DFT results

Crystal & Space group & Case & Theory & Remark & Result & experimental value \\
\hline
Pb$_{3}$ZrTi$_{2}$O$_{9}$ & Pm, no. 6 & - & r²SCAN & - & V/N 13.4 Å³ per atom & - \\
BAl$_{3}$N$_{4}$ & Pmm2, no. 25 & - & r²SCAN & - & calculated band gap 3.49 eV & - \\
PbSb2O6-type strontium metaantimonate & P$\bar{3}$1m, no. 162 & - & GGA-PBE & - & lowest q = 0 optical phonon frequency ν$_{opt}$ (minus sign if imaginary) 117.4 cm⁻¹; average electronic part of the relative permittivity 3.459; polarization-averaged long-wavelength refractive index 1.860 & - \\
orthorhombic AuTe2I & Pmma, No. 51 & uniaxial [010] strain of -2.4%, laterally clamped & r²SCAN & doubtful & electronic DOS in a window of about ±0.2 eV centered on the Fermi energy 0.076 states/eV per atom & - \\
InAl$_{2}$P$_{2}$As & Imm2, no. 44 & - & GGA-PBE & - & electron effective mass m* 0.35 m0 & - \\
HfZrNi$_{6}$B & P4mm, no. 99 & - & GGA-PBE & - & E$_{f}$ -0.47 eV per atom & - \\
B$_{7}$N$_{4}$P$_{3}$ & R3m, no. 160 & +1.5% biaxial strain in the (0001) plane & GGA-PBEsol & - & strain component in the direction normal to (0001) -0.460 % & - \\
HfO$_{2}$ (hafnium oxide) & P4$_{2}$/nmc, no. 137 & - & r²SCAN & - & bulk modulus 203 GPa & HfO2 (PbCl2 type, Pnma): bulk modulus = 340 GPa \\
Sc$_{3}$GaN$_{4}$ & P4/mmm, no. 123 & - & WC & - & calculated band gap 0.21 eV & - \\
AlGaAs$_{2}$ & P$\bar{4}$m2, no. 115 & - & PET-OMat-S (machine-learned potential) & - & V/N 23.7 Å³ per atom & - \\
HfTi$_{3}$N$_{4}$ & Cmmm, no. 65 & +3% biaxial strain in the (100) plane & DFT-LDA & - & calculated band gap 0.00 eV & - \\
VRh3Co3As4 & P-6m2 & - & GGA-PBE & - & maximum site-projected spin moment 2.350 μ_B & - \\